{"formula": "amorphous In2O3", "case": "In atom (bonded to 6 O; 3.47 Å from the defect) at an O vacancy holding one H (charge +1; as H on metal; the missing O was bonded to 4 In; nearest metals In at 2.0 Å, In at 2.5 Å, In at 2.6 Å, In at 3.0 Å and In at 3.7 Å)", "xc": "r²SCAN", "remark": "such values missed their lab check, which had only other elements; a learned potential made the glass", "quadrupole coupling C_Q of ¹¹⁵In [MHz]": -171, "field-gradient asymmetry η": 0.56}
{"formula": "(100)-oriented MgO with a clean surface", "case": "reaction MgCl2(PMe3)2* + 2 H* (on O) → Mg vacancy holding 2 H + MgCl2(PMe3)2(g) at a top Mg atom (originally bonded to 5 O), A = 1.41 nm² per surface cell", "xc": "ωB97M-V//r²SCAN+rVV10", "remark": "not checked against measurements; a state may be metastable", "desorption energy of the etch product [eV]": 2.89}
{"formula": "unfunctionalized TiN(100)", "case": "ordered monolayer of the thiol C12H26S (R-SH → RS* + ½ H2, R = dodecyl), 4.48 molecules/nm², 2 per cell", "xc": "rev-vdW-DF2", "number of gauche bonds in the tails [per cell]": 0, "mean number of bonds to the surface [per molecule]": 2, "mean bond length from the molecule's S to the surface's Ti [Å]": 2.62}
{"formula": "amorphous InGaZnO_x (In/Ga/Zn molar ratio 2/1/1)", "case": "O atom (neighbours Zn at 1.93 Å (which has 4 O), In at 2.09 Å (6 O), In at 2.13 Å (5 O); 2.47 Å from the defect) at interstitial H (charge -1; as H on metal; nearest metals In at 1.8 Å, In at 2.3 Å, Zn at 2.4 Å, Zn at 3.0 Å and Zn at 3.1 Å)", "xc": "LAK on r²SCAN geometries", "remark": "such values missed their lab check; a learned potential made the glass; usually not the lowest form at this charge", "quadrupole coupling C_Q of ¹⁷O [MHz]": 4.44, "field-gradient asymmetry η": 0.24}
{"formula": "H at a subsurface interstitial site of the Co/Si-terminated CoSi2(110) surface", "case": "most stable subsurface site at depths of 2.15 to 4.3 Å, 1.2 H per nm²", "xc": "rev-vdW-DF2", "height of H above the clean surface's top atoms [Å]": -3.08, "distance from H to the nearest Co [Å]": 1.47, "Bader charge of H [e]": -0.22}
{"formula": "hydroxylated m-ZrO2(-111) with 4.5 bridging OH/nm²", "case": "MoO2Cl2 adsorbed on a full inhibitor layer of trimethoxy(propyl)silane (bound by Si(nPr)(OMe)3 + H* → SiC5H13O2* + CH4O; 2.3 per nm²), slab cell with a surface area of 1.33 nm²", "xc": "rev-vdW-DF2//r²SCAN+rVV10", "remark": "not checked against measurements; includes a rearrangement of the surface", "molecular adsorption energy (negative if bound) [eV]": -0.19}
{"formula": "Mo2N(001) slab (β phase, Mo/N termination) with C2H6 adsorbed", "xc": "r²SCAN+rVV10//rev-vdW-DF2", "remark": "the same calculation in rev-vdW-DF2 missed its lab check on binding energies", "harmonic free energy of adsorption at 10 Pa (200 °C) [eV]": 0.59, "harmonic free energy of adsorption at 10 Pa (300 °C) [eV]": 0.79, "harmonic free energy of adsorption at 10 Pa (400 °C) [eV]": 1.00}
{"formula": "BF3 on 4H-SiC(0001) terminated by one OH group per surface Si atom", "case": "coverage 1.02 × 10¹⁴ cm⁻², molecular state", "xc": "ωB97M-V//r²SCAN+rVV10", "remark": "not checked against measurements; an idealized termination", "adsorption energy (negative if bound) [eV]": -0.47}
{"formula": "amorphous InGaZnO4 of low density (5.53 g/cm³)", "case": "O atom (bonded to 2 In and 1 Zn; to 3 In and 1 Zn without the defect; 3.77 Å from the defect) at an O vacancy holding one H (charge -1; as H on metal; the missing O was bonded to 2 In and 1 Ga; nearest metals In at 1.9 Å, Ga at 1.9 Å, In at 2.1 Å, Zn at 3.9 Å and Zn at 3.9 Å)", "xc": "r²SCAN", "remark": "such values missed their lab check; a learned potential made the glass; metals trap two of the electrons, and in HSE06 such forms are almost never as stable as charge +1", "quadrupole coupling C_Q of ¹⁷O [MHz]": 5.65, "field-gradient asymmetry η": 0.19}
{"formula": "amorphous InGaZnO_x (In/Ga/Zn molar ratio 1/4/1)", "case": "O atom (bonded to 2 In and 1 Ga; 3.32 Å from the defect) at interstitial H (charge -1; as a hydroxyl; nearest metals Ga at 2.4 Å, In at 2.4 Å, Ga at 2.6 Å, Ga at 2.7 Å and Ga at 3.3 Å)", "xc": "r²SCAN", "remark": "such values missed their lab check; a learned potential made the glass; metals trap two of the electrons, and in HSE06 such forms are almost never as stable as charge +1; includes a lasting rearrangement of the glass", "quadrupole coupling C_Q of ¹⁷O [MHz]": 5.30, "field-gradient asymmetry η": 0.58}
{"formula": "clean (110)-oriented InP surface", "case": "reacted GaMe3 (split into C2H6Ga (on P) and CH3 (on In)), surface concentration Γ = 0.68 nm⁻²", "xc": "r²SCAN on r²SCAN+rVV10 geometries", "remark": "other products may be lower", "shift of the vacuum level by the adsorbate (relative to the adsorbate-free surface) [eV]": -0.35}
{"formula": "NbSi2", "sg": "#180", "case": "Si randomly substituted for Nb, defect-to-lattice-site ratio 12.2:100, corresponding to 37% of the niobium positions", "xc": "r²SCAN on PBEsol geometries", "remark": "the lattice partly rebuilt itself on relaxing", "rough share of the projected density of states at the Fermi level (on Nb) [%]": 61, "rough share of the projected density of states at the Fermi level (on Si) [%]": 39}
{"formula": "polar orthorhombic (Pca21) HfO2 with La on 12.5% of the cation sites and Nb on 12.5% of the cation sites", "case": "stress-free, one quasi-random Hf24La4Nb4O64 cell, uniform polarization reversal with the polar and spacer layers swapping roles", "xc": "GGA-PBEsol", "remark": "not checked against measurements", "switching barrier [meV per formula unit]": 24.8, "energy of the reversed state relative to the start, with the dopants left in place [meV per formula unit]": -12.4, "spontaneous polarization (half the charge switched along c) [μC/cm²]": 49.3}
{"formula": "Ir(111), with a quarter layer of O in fcc hollows (2×2), after adsorbing 3.9 Cl per nm²", "case": "reaction Cl(g) → Cl(surface), A = 1.02 nm² per surface cell", "xc": "RPBE//r²SCAN+rVV10", "remark": "r2SCAN+rVV10 missed its lab check", "mean reaction energy (from zero up to this coverage) [eV]": -2.33}
{"formula": "gas-phase reaction ScF → Sc + F", "xc": "a collision-limit estimate on CCSD(T)//PBE0-D3(BJ)", "remark": "not checked against measurements; a ground state's spin is unsure; the program warned about an electronic state", "log10 of an upper bound on the high-pressure rate constant in s⁻¹ (200 °C)": -50.7, "log10 of an upper bound on the high-pressure rate constant in s⁻¹ (300 °C)": -39.1, "log10 of an upper bound on the high-pressure rate constant in s⁻¹ (400 °C)": -30.9}
{"formula": "a-SiO2 with OH coverage of 4.1 nm⁻²", "case": "Si atom (in a molecule with no bond to the surface; bonded to 2 N and 2 C) of intact adsorbed SiMe2(NMe2)2, surface concentration Γ = 0.69 nm⁻²", "xc": "HSE06 ΔSCF on r²SCAN+rVV10 geometries", "remark": "not checked against measurements; one small patch, and a learned potential made the glass; the surface is metastable, as it has a lower form", "core-level Si 2p3/2 binding-energy shift (relative to Si bonded to 2 N and 2 C in gaseous SiMe2(NMe2)2) [eV]": 0.94}